the reaction RuCp2* → Ru(Cp)* + (Cp)* on Al-terminated RuAl(100) precovered with 5.0 C2H5 per nm² (1.61 nm² cell) was studied in optB88-vdW//rev-vdW-DF2 (remark: the same calculation in rev-vdW-DF2 missed its lab check on clean surfaces' barriers; a lower path may have been missed; DFT didn't follow the whole path), where its intrinsic activation energy of the surface step, from the adsorbed reactant equals 3.03 eV and its Ea,app (from the gas-phase reactant) equals 2.40 eV. Within optB88-vdW//rev-vdW-DF2, CHCCHCHCC* → CCCHCHCC* + H* on Rh(100) (remark: the same calculation in rev-vdW-DF2 missed its lab check) is found to have an intrinsic activation energy of the surface step, from the adsorbed reactant of 0.86 eV. Within RPBE//rev-vdW-DF2, CH3OH* → CH3O* + H* on Ru(0001) with 1.3 hfac ligands per nm² preadsorbed (1.59 nm² cell, hfac: hexafluoroacetylacetonate) (remark: the barrier may be too high, as the path starts above the reactants' lowest state) is found to have an intrinsic activation energy of the surface step, from the adsorbed reactant of 1.05 eV and an Ea of the reverse step, with the products adsorbed apart as the reference of 1.45 eV. the reaction Zr(CH3O)(MeCp)2(CH3)* → Zr(CH3O)(MeCp)(CH3)* + (MeCp)* on Si-terminated ZrSi2(021) (axes c < a < b) was studied in optB88-vdW//rev-vdW-DF2 (remark: the same calculation in rev-vdW-DF2 missed its lab check; the saddle is mainly another motion than the bond's breaking), where its intrinsic activation energy of the surface step, from the adsorbed reactant equals 1.77 eV and its Ea,app (from the gas-phase reactant) equals 0.27 eV. Within optB88-vdW//rev-vdW-DF2, NiCl2* → NiCl* + Cl* on δ-Ni2Si(100) (b < a < c), Ni-terminated, 5.7 I nm⁻² precoverage (lateral cell area: 1.05 nm²) (remark: the same calculation in rev-vdW-DF2 missed its lab check on clean surfaces' barriers; it may split as it lands; the barrier may be too low, as DFT didn't follow the whole path) is found to have an intrinsic activation energy of the surface step, from the adsorbed reactant of 0.84 eV. Within optB88-vdW//rev-vdW-DF2, the reaction W(CH3)(CH)* → W(CH)* + CH3* on W(110) (remark: the same calculation in rev-vdW-DF2 missed its lab check) is found to have an intrinsic activation energy of the surface step, from the adsorbed reactant of 0.59 eV. Within rev-vdW-DF2, the reaction Si2H6* → SiH3SiH2* + H* on Co/Si-terminated CoSi(100) precovered with 1.9 (Cp) per nm² (1.56 nm² cell) (remark: this method missed its lab check on clean surfaces' barriers; it may split as it lands) is found to have an intrinsic activation energy of the surface step, from the adsorbed reactant of 0.18 eV. Within r2SCAN+rVV10//rev-vdW-DF2, the reaction Al(CH3CH(CH2)CH3)2(EtCp)* → Al(CH3CH(CH2)CH3)(EtCp)* + CH3CH(CH2)CH3* on Al-terminated Ni2Al3(10-11) (remark: the same calculation in rev-vdW-DF2 missed its lab check; an adsorbate's ring lies on the surface, and has nearly left its metal; the barrier may be too low, as DFT didn't follow the whole path) is found to have an intrinsic activation energy of the surface step, from the adsorbed reactant of 0.59 eV. the reaction Mo(CH2CHCH2)Cp(CO)2* → Mo(cyclo[CCHCHCHCH])(CH2CHCH2)(CO)2* + H* on Mo(321) precovered with 10.8 H per nm² (lateral cell area: 1.67 nm²) was studied in optB88-vdW//rev-vdW-DF2 (remark: the same calculation in rev-vdW-DF2 missed its lab check on clean surfaces' barriers; an adsorbate's ring lies on the surface, and has nearly left its metal; the barrier may be too high, as the path starts above the reactants' lowest state; the barrier may be too low, as DFT didn't follow the whole path), where its intrinsic activation energy of the surface step, from the adsorbed reactant equals 0.70 eV. Within optB88-vdW//rev-vdW-DF2, the reaction NiCp(NO)* → Ni(Cp)* + NO* on Ni/Si-terminated NiSi(111) precovered with 7.8 Ni per nm² (1.16 nm² cell) (remark: the same calculation in rev-vdW-DF2 missed its lab check on clean surfaces' barriers) is found to have an intrinsic activation energy of the surface step, from the adsorbed reactant of 0.42 eV and an Ea,app (from the gas-phase reactant) of -2.80 eV. the reaction CNH* → NH* + C* on Si-terminated HfSi(210) (axes b < c < a) was studied in rev-vdW-DF2 (remark: this method missed its lab check; the surface itself rearranges; a much lower path may exist), where its intrinsic activation energy of the surface step, from the adsorbed reactant equals 1.25 eV. Within rev-vdW-DF2, the reaction TaH2(NH3)Cp2* → TaH2(NH2)Cp2* + H* on N-terminated ε-TaN(10-11) (remark: this method missed its lab check; an adsorbate's ring lies on the surface, and has nearly left its metal; the saddle is mainly another motion than the bond's breaking) is found to have an intrinsic activation energy of the surface step, from the adsorbed reactant of 1.51 eV. Within r2SCAN+rVV10//rev-vdW-DF2, the reaction Si3H8* → SiH3SiH2* + SiH3* on Si-terminated tetragonal MoSi2(112) precovered with 3.6 (Cp) per nm² (lateral cell area: 1.65 nm²) (remark: the same calculation in rev-vdW-DF2 missed its lab check on clean surfaces' barriers; the barrier may be too high, as the path starts above the reactants' lowest state; the layer rearranges into a higher form than its reference, and a lower one may exist; the search may have missed a lower arrangement of the layer) is found to have an intrinsic activation energy of the surface step, from the adsorbed reactant of 1.71 eV and an Ea,app (from the gas-phase reactant) of 1.28 eV. Within r2SCAN+rVV10//rev-vdW-DF2, COH(ads) → CO(ads) + H(ads) on Al-terminated D023-ZrAl3(110) (remark: the same calculation in rev-vdW-DF2 missed its lab check) is found to have an intrinsic activation energy of the surface step, from the adsorbed reactant of 0.63 eV. Within RPBE//rev-vdW-DF2, the reaction HCl* → Cl* + H* on Ru/Si-terminated CsCl-type RuSi(110) precovered with 3.1 Cl per nm² (lateral cell area: 0.97 nm²) (remark: an adsorbed state may be short-lived; the reactant is unbound in this method, so this means little) is found to have an intrinsic activation energy of the surface step, from the adsorbed reactant of 0.07 eV. Within optB88-vdW//rev-vdW-DF2, CHCCCHCO* → CHCCCHC* + O* on Ir(100) (remark: the same calculation in rev-vdW-DF2 missed its lab check) is found to have an intrinsic activation energy of the surface step, from the adsorbed reactant of 0.99 eV. Within RPBE//rev-vdW-DF2, the reaction Al(N(CH3)2)I* → Al(N(CH3)2)* + I* on Al/Cu-terminated η2-CuAl(001) (axes b < c < a) is found to have an intrinsic activation energy of the surface step, from the adsorbed reactant of 0.49 eV. the decomposition of HF* to F* and H* on the (10-12) surface of TaSi2, Si-terminated and precovered with 19.6 F per nm² (lateral cell area: 1.53 nm²) was studied in optB88-vdW//rev-vdW-DF2 (remark: the same calculation in rev-vdW-DF2 missed its lab check on clean surfaces' barriers; the surface itself rearranges; the layer rearranges into a lower form than its reference; the layer has a lower arrangement that the search missed; counts from the reactant's rearranged layer; the top may be too high, as its layer is in a higher form than the reactant's; may include a further rebuilding of the surface; a lower path, on which other bonds change too, may exist), where its intrinsic activation energy of the surface step, from the adsorbed reactant equals 2.11 eV. the reaction Hf(CH3O)(MeCp)2(NH)* → Hf(CH3O)(MeCp)2N* + H* on Hf/N-terminated HfN(100) was studied in rev-vdW-DF2 (remark: this method missed its lab check), where its intrinsic activation energy of the surface step, from the adsorbed reactant equals 1.44 eV. Within rev-vdW-DF2, the reaction Al(CH3CH(CH2)CH3)(iPr-amd)* → Al(CH3CH(CH2)CH3)* + iPr-amd* on Al/Cu-terminated θ-CuAl2(101) (iPr-amd: N,N'-diisopropylacetamidinate) (remark: this method missed its lab check; the barrier may be too low, as DFT didn't follow the whole path) is found to have an intrinsic activation energy of the surface step, from the adsorbed reactant of 1.16 eV. Within rev-vdW-DF2, the decomposition of CH2CH* to C2H2* + H* on the Al/Rh termination of RhAl(110) in the presence of preadsorbed aluminum (15.8 atoms/nm²) (lateral cell area: 1.01 nm²) (remark: this method missed its lab check on clean surfaces' barriers; the surface itself rearranges) is found to have an intrinsic activation energy of the surface step, from the adsorbed reactant of 0.94 eV and an Ea of the reverse step, with the products adsorbed apart as the reference of 0.70 eV. Within r2SCAN+rVV10//rev-vdW-DF2, SiClI2* → SiI2* + Cl* on the Si-terminated Mo5Si3(110) surface (remark: the same calculation in rev-vdW-DF2 missed its lab check) is found to have an intrinsic activation energy of the surface step, from the adsorbed reactant of 0.44 eV. Within rev-vdW-DF2, the reaction Sc(acac)3* → Sc(CH3C(O)CHC(CH2)O)(acac)2* + H* on Al/Sc-terminated Al3Sc(111) precovered with 6.9 H per nm² (2.03 nm² cell, acac: acetylacetonate) (remark: this method missed its lab check on clean surfaces' barriers; the search may have missed a lower arrangement of the layer) is found to have an intrinsic activation energy of the surface step, from the adsorbed reactant of 0.98 eV and a transition-state energy relative to that on the clean surface, both referenced to the gas phase of 0.97 eV. Within r2SCAN+rVV10//rev-vdW-DF2, the reaction Co(CH2CHCH2)(CO)3* → Co(CH2CHCH)(CO)3* + H* on Si-terminated CoSi2(111) precovered with 6.1 Co per nm² (1.49 nm² cell) (remark: the same calculation in rev-vdW-DF2 missed its lab check on clean surfaces' barriers; a bond is so stretched that an adsorbate may be little more than its pieces; may include the slab's own magnetism; further bonds break past the saddle) is found to have an intrinsic activation energy of the surface step, from the adsorbed reactant of 1.52 eV.